Simulation summary

1. amorphous GaZnO_x (Ga/Zn = 1/5), Zn atom (bonded to 4 O; 3.06 Å from the defect) at interstitial H (charge -1; as a hydroxyl; nearest metals Zn at 2.5 Å, Zn at 2.6 Å, Zn at 2.7 Å, Zn at 2.8 Å and Zn at 2.9 Å): LAK on r2SCAN geometries (remark: such values missed their lab check; a learned potential made the glass; metals trap two of the electrons, and in HSE06 such forms are almost never as stable as charge +1; includes a lasting rearrangement of the glass) quadrupole coupling C_Q of ⁶⁷Zn 33.7 MHz
2. amorphous InZnO_x (In/Zn = 1/2), Zn atom (bonded to 3 O; to 4 O without the defect; 2.21 Å from the defect) at an O vacancy holding two H (charge +2; as one H on metal and a hydroxyl; the missing O was bonded to 1 In and 3 Zn; nearest metals Zn at 1.9 Å, Zn at 2.0 Å, In at 2.2 Å, Zn at 2.2 Å and Zn at 2.8 Å): HSE06 on r2SCAN geometries (remark: such values missed their lab check; a learned potential made the glass) quadrupole coupling C_Q of ⁶⁷Zn 56.7 MHz
3. amorphous GaZnO_x (Ga/Zn = 1/2), Zn atom (bonded to 5 O; 3.80 Å from the defect) at interstitial H (charge -1; as a hydroxyl; nearest metals Zn at 2.4 Å, Zn at 2.4 Å, Zn at 2.4 Å, Zn at 2.7 Å and Ga at 2.9 Å): r²SCAN (remark: such values missed their lab check; a learned potential made the glass; it may ionize in a larger cell; metals trap two of the electrons, and in HSE06 such forms are almost never as stable as charge +1; includes a lasting rearrangement of the glass) quadrupole coupling C_Q of ⁶⁷Zn 13.7 MHz, field-gradient asymmetry η 0.31
4. amorphous InZnO_x (In/Zn = 1/5), Zn atom (neighbours O at 1.95, 1.98 and 2.05 Å; H at 1.57 Å; nearest metal Zn at 2.63 Å; 1.57 Å from the defect) at an O vacancy with one H 2.2 Å away (charge -1; as H on metal; the missing O was bonded to 4 Zn; the metals nearest to the vacant site are Zn at 1.6 Å, Zn at 1.6 Å, Zn at 1.9 Å, Zn at 2.3 Å and Zn at 3.4 Å): LAK on r2SCAN geometries (remark: such values missed their lab check; a learned potential made the glass; it may ionize in a larger cell; metals trap two of the electrons, and in HSE06 such forms are almost never as stable as charge +1) quadrupole coupling C_Q of ⁶⁷Zn 24.4 MHz, field-gradient asymmetry η 0.36
5. amorphous oxide with a metal composition of In:Ga:Zn = 1:3:6, Zn atom (bonded to 4 O; 3.33 Å from the defect) at interstitial H (charge +1; as a hydroxyl; nearest metals Zn at 2.5 Å, Ga at 2.7 Å, In at 2.8 Å, Zn at 3.0 Å and Zn at 3.1 Å): HSE06 on r2SCAN geometries (remark: such values missed their lab check; a learned potential made the glass) quadrupole coupling C_Q of ⁶⁷Zn 26.5 MHz
6. amorphous GaZnO_x (Ga/Zn = 1/1), Zn atom (neighbours O at 2.02, 2.02 and 2.08 Å; H at 1.58 Å; nearest metal Ga at 2.84 Å; 1.58 Å from the defect) at interstitial H (charge -1; as H on metal; nearest metals Zn at 1.6 Å, Zn at 1.8 Å, Ga at 3.1 Å, Ga at 3.2 Å and Zn at 3.3 Å): LAK on r2SCAN geometries (remark: such values missed their lab check; a learned potential made the glass; usually not the lowest form at this charge) quadrupole coupling C_Q of ⁶⁷Zn 35.7 MHz, field-gradient asymmetry η 0.51